{"formula": "WPaRb2O6", "sg": "Fm-3m", "xc": "r2SCAN", "first-neighbor distance r(W–O) [angstrom]": 1.97, "first-neighbor distance r(Pa–O) [angstrom]": 2.21, "first-neighbor distance r(Rb–O) [angstrom]": 2.96}
{"formula": "In5Sc", "sg": "Cmmm", "xc": "r2SCAN", "hyperbolic bandwidth [eV]": 0.00, "mean imaginary part of the interband dielectric function from 800 to 2500 nm": 75}
{"formula": "WAlBa2O6", "sg": "I4/mmm", "xc": "r2SCAN+U", "shear modulus G [GPa]": 90.6, "Young modulus [GPa]": 232, "Poisson's coefficient ν": 0.28, "calculated density [g/cm³]": 7.67, "bulk modulus [GPa]": 175, "Ranganathan–Ostoja-Starzewski anisotropy index": 0.29}
{"formula": "Fe3(HPO4)4·4H2O", "sg": "P21/c", "xc": "r2SCAN+U", "B/G": 1.60, "longitudinal sound velocity [km s⁻¹]": 5.98, "vt [km s⁻¹]": 3.49, "mean sound speed [km s⁻¹]": 3.88, "Debye temperature (ΘD) [K]": 546, "minimal lattice thermal conductivity (k_min) [W/(m·K)]": 1.6}
{"formula": "InRh2NiC", "sg": "P4/mmm", "xc": "r2SCAN", "first-neighbor distance r(Ni–C) [angstrom]": 1.94, "first-neighbor distance r(Rh–C) [angstrom]": 2.04, "first-neighbor distance r(Rh–In) [angstrom]": 2.82}
{"formula": "SnCu2Y2", "sg": "Immm", "xc": "r2SCAN", "total spin magnetic moment with spin-orbit coupling [μB per formula unit]": 0.67}
{"formula": "Co2TbSi2", "sg": "I4/mmm", "xc": "r2SCAN", "worst-axis ρ0λ [×10⁻¹⁶ Ω m²]": 18.3}
{"formula": "AuRbSe2S", "sg": "C2/c", "xc": "r2SCAN+rVV10", "electron density-of-states effective mass [m₀]": 1.3, "conduction band effective density of states Nc at 300 K [per cm³]": 3.7e+19, "splitting between the lowest and second-lowest conduction bands [eV]": 0.35, "hole mass [m₀]": 0.78, "density-of-states mass md* for holes [m₀]": 1.3, "hole effective density of states (Nv) at 300 K [per cm³]": 3.7e+19}
{"formula": "AgY2LiTe4", "sg": "P2/m", "xc": "HSE06", "calculated Eg (direct) [eV]": 1.74, "calculated band gap with SOC [eV]": 1.28, "calculated direct band gap with SOC [eV]": 1.45}
{"formula": "NpCu2Na2S4", "sg": "C2/m", "xc": "r2SCAN", "μ_Cu [μB]": -0.04, "μ_Np [μB]": 2.98}
{"formula": "W2IrB2", "sg": "P4/mbm", "xc": "r2SCAN", "shortest B–B distance [angstrom]": 1.80, "first-neighbor distance r(Ir–B) [angstrom]": 2.22, "first-neighbor distance r(W–B) [angstrom]": 2.45}
{"formula": "Pd13P2", "sg": "P-1", "xc": "r2SCAN", "volume per atom [Å³/atom]": 15.2}
{"formula": "CrFe2PtN", "sg": "P4/mmm", "xc": "r2SCAN", "absolute value of the spin moment μS at the Cr site (SOC included) [μB]": 2.33, "absolute value of the spin moment μS at the Fe site (SOC included) [μB]": 2.75, "absolute value of the spin moment μS at the Pt site (SOC included) [μB]": 0.25, "total spin magnetic moment with spin-orbit coupling [μB per formula unit]": 3.15}
{"formula": "GaNaPH", "sg": "P3m1", "xc": "r2SCAN", "energy separation ΔE to the next valence band [eV]": 0.00}
{"formula": "CaNa4Si2Te6", "sg": "C2", "xc": "r2SCAN+rVV10", "electron effective mass along b [m₀]": 0.39, "effective electron mass at 10° to the a direction [m₀]": 0.46, "electron mass 10° off the ab-plane normal [m₀]": 0.99}
{"formula": "Fe2Ce5B6", "sg": "R-3m", "xc": "r2SCAN", "shortest B–B distance [angstrom]": 1.77, "first-neighbor distance r(Fe–B) [angstrom]": 2.14, "first-neighbor distance r(Ce–B) [angstrom]": 2.72, "first-neighbor distance r(Ce–Fe) [angstrom]": 2.94}
{"formula": "NiCeP2", "sg": "I-4m2", "xc": "r2SCAN", "CIELAB lightness": 75, "a* value": 0.00, "b*": 5, "chroma C*": 5}
{"formula": "PtHf6As2", "sg": "P-62m", "xc": "r2SCAN", "plasma frequency ωp [eV]": 3.58, "RMS Fermi velocity [×10⁵ m/s]": 4.22, "product of electrical resistivity ρ and carrier mean free path λ [×10⁻¹⁶ Ω m²]": 16.4, "minimum plasma frequency [eV]": 2.03, "largest intraband plasma frequency [eV]": 5.49, "ρ × λ (best axis) [×10⁻¹⁶ Ω m²]": 6.99}
{"formula": "Cu4KAs2", "sg": "R-3m", "xc": "r2SCAN", "mean Bader effective charge QB of K [e]": 0.77, "mean Bader effective charge QB of Cu [e]": 0.14, "mean Bader effective charge QB of As [e]": -0.67}
{"formula": "NaIn(SeO3)2", "sg": "Pnma", "xc": "HSE06", "calculated band-gap energy [eV]": 4.97}
{"formula": "KMnS2O8", "sg": "C2/m", "xc": "r2SCAN+U", "first-neighbor distance r(S–O) [angstrom]": 1.45, "first-neighbor distance r(Mn–O) [angstrom]": 1.95, "first-neighbor distance r(K–O) [angstrom]": 2.84}
{"formula": "ZnH4P2O4", "sg": "Pmma", "xc": "r2SCAN+rVV10", "O 2p orbital occupancy per atom": 5.1, "band center ε_2p − E_VBM of occupied O states [eV]": -2.75}
{"formula": "LaPS4", "sg": "P21/m", "xc": "r2SCAN+rVV10", "C11 [GPa]": 61.4, "C12 [GPa]": 21.9, "C13 [GPa]": 20.1, "C22 [GPa]": 71.9, "C23 [GPa]": 9.8, "C33 [GPa]": 19.9}
{"formula": "MgLi3K3Br8", "sg": "R-3m", "xc": "r2SCAN+rVV10", "electron density-of-states effective mass [m₀]": 0.38, "conduction band effective density of states Nc at 300 K [per cm³]": 5.9e+18, "splitting between the lowest and second-lowest conduction bands [eV]": 1.01, "hole mass [m₀]": 2.8, "density-of-states mass md* for holes [m₀]": 7.4, "hole effective density of states (Nv) at 300 K [per cm³]": 5.1e+20}
{"formula": "ScAuCaS3", "sg": "Cmcm", "xc": "r2SCAN", "energy above the convex hull [meV per atom]": 127, "cohesive energy per atom [eV/atom]": 4.71, "calculated density [g/cm³]": 4.70, "formation energy E_f calculated with spin–orbit coupling (SOC) [eV/atom]": -1.636}
{"formula": "TlNi2S3", "sg": "R-3m", "xc": "r2SCAN shifted to the HSE06 gap", "calculated offset of the absorption onset above the band gap [eV]": 0.10, "lowest photon energy with direct absorption coefficient α_dir ≥ 10 μm⁻¹ [eV]": 1.64, "α_dir(589 nm) [per μm]": 41, "photovoltaic efficiency limit of a 0.5 μm film from direct optical transitions [%]": 30.3}
{"formula": "CoHf6Br15", "sg": "Im-3m", "xc": "r2SCAN+rVV10", "Bader volume averaged over Co sites [Å^3]": 21.7, "Bader volume averaged over Hf sites [Å^3]": 13.5, "Bader volume averaged over Br sites [Å^3]": 32.7}
{"formula": "BaMg10Al2", "sg": "Fmmm", "xc": "r2SCAN", "shear modulus G [GPa]": 28.6, "Young modulus [GPa]": 69.1, "Poisson's coefficient ν": 0.21, "calculated density [g/cm³]": 2.32, "bulk modulus [GPa]": 39.3, "Ranganathan–Ostoja-Starzewski anisotropy index": 0.20}
{"formula": "ScTiTe4", "sg": "P2/m", "xc": "r2SCAN+rVV10", "ratio of absorption cross-section to particle volume for a small sphere suspended in water at wavelengths of 400 to 700 nm [μm²/μm³]": 20, "ratio of absorption cross-section to particle volume for a small sphere suspended in water at wavelengths of 700 to 1350 nm [μm²/μm³]": 7.4}
{"formula": "NiRh2ZnC", "sg": "P4/mmm", "xc": "r2SCAN", "worst-axis ρ0λ [×10⁻¹⁶ Ω m²]": 50.3}
{"formula": "Pt6Cr2B", "sg": "Fm-3m", "xc": "r2SCAN", "density of states at the Fermi level [per eV per atom]": 0.82}
{"formula": "Np2ScNa3S6", "sg": "C2/m", "xc": "r2SCAN shifted to the HSE06 gap", "n(0)": 2.53, "electronic contribution to the dielectric constant": 6.42, "589 nm refractive index": 2.70, "birefringence Δn at long wavelengths": 0.512, "Δn(589 nm)": 0.584, "lowest photon energy with direct absorption coefficient α_dir ≥ 1 μm⁻¹ [eV]": 1.66}